Q: What does r²SCAN+rVV10 give for tetragonal LiAl5Se8 (P-42m)?
A: The effective mass of conduction electrons within the a–b plane is 0.33 m_e and the effective electron mass in the c direction is 1.1 m_e.

Q: What does r²SCAN give for rhombohedral RbTl(SeO4)2 (R-3)?
A: The effective mass of conduction electrons within the a–b plane is 0.58 m_e and the effective electron mass in the c direction is 1.1 m_e.